DFT results

r2SCAN+rVV10 gives mayenite electride (Ca6Al7O16) a net magnetic moment of 0.00 μB per atom. r²SCAN gives NaNO2 (space group Imm2) a shear modulus of 13 GPa and a Young's modulus of 34 GPa.